Simulation summary

* HfNb3O6 in R-3, Y substituting for Hf, 1 in 4: hybrid DFT (HSE06) substitution energy 0.6 eV
* Ca<sub>6</sub>SnZn<sub>5</sub> in Immm, (001)-oriented surface, 7.7 Å film: DFT-LDA WF 2.3 eV
* SnTe3 in P4/nmm, (001) surface, 12.9 Å film: hybrid DFT (HSE06) (remark: doubtful: it includes the strain energy of another functional's geometry) surface energy γ 0.1 J m-2
* Cr<sub>2</sub>In<sub>3</sub>O<sub>12</sub>Sc in Amm2: hybrid DFT (HSE06) median optical excitation energy 6.883 eV
* Al<sub>2</sub>Ni, (100) thin film, about 13 Å thick ({111} on the underlying cubic axes), with Ga for the outermost Al: DFT (PBEsol) (remark: doubtful) DOS within ~0.2 eV of E<sub>F</sub> 0.555 states/eV per atom
* Ba<sub>2</sub>O<sub>4</sub>PbPd in I4/mmm: TASK theoretical bandgap energy 0.0 eV
* ordered Sn<sub>0.25</sub>Ge<sub>0.5</sub>Si<sub>0.25</sub>S<sub>2</sub> in P-4: AM05 (remark: doubtful) m<sub>h</sub>* (harmonic average over directions) 0.640 m_0
* ordered Cd<sub>0.5</sub>Zn<sub>0.5</sub>Se<sub>0.875</sub>Te<sub>0.125</sub> in Pmm2, neutral native zinc interstitial (Zn<sub>i</sub>), 32-atom cell, from the pure elements: hybrid DFT (HSE06) (remark: doubtful: it includes the strain energy of another functional's geometry) energy of formation 2.6 eV
* Cu<sub>2</sub>Ga<sub>2</sub>SSe<sub>4</sub>Zn in Cm: DFT (r2SCAN) electron effective mass m* 0.10 m_0
* Au2CuAg5 in I4/mmm: AM05 (remark: doubtful: it includes the strain energy of another functional's geometry) energy of mixing ΔE<sub>mix</sub> (reference states: AuCu<sub>3</sub> and AuAg<sub>3</sub>, both in space group Pm-3m) 36.03 meV atom⁻¹
* Cr<sub>2</sub>F<sub>8</sub>MnZn in C2/m, neutral vacant fluorine site (VF) (next to 1 Cr and 1 Mn), 24-atom cell: DFT (PBEsol) (remark: not the ground state) cell spin magnetic moment 25 Bohr magnetons, largest atomic spin magnetic moment 4.277 Bohr magnetons
* AgCa<sub>2</sub>Pd<sub>3</sub> in R-3m, neutral antisite silver on the palladium sublattice (AgPd), 24-atom cell: vdW-DF3-opt2 DOS within ~0.4 eV of E<sub>F</sub> 0.399 states/eV per atom
* Al<sub>3</sub>As<sub>2</sub>Sb in Pmn2<sub>1</sub>: hybrid DFT (HSE06) a-axis lattice constant 4.133 Å, cell length b 12.44 Å, cell parameter along the c axis 5.819 Å, density ρ 3.915 g cm⁻³, mean nearest-neighbour distance 2.491 Å, minimum interatomic distance 2.460 Å
* zinc-blende OZn, iron on the zinc site (FeZn), 1 in 16: hybrid DFT (HSE06) (remark: doubtful: it includes the strain energy of another functional's geometry) substitution energy 0.5 eV
* MoNb<sub>7</sub> in P4/mmm, neutral vacant niobium site (VNb) (site 2 of 4), 32-atom cell: DFT (r2SCAN) DOS within ~0.4 eV of E<sub>F</sub> 1.195 states/eV per atom
* PdSc<sub>2</sub>Si<sub>2</sub> in P4/mbm, (100)-oriented surface, 6.3 Å film: DFT (PBEsol) WF 3.7 eV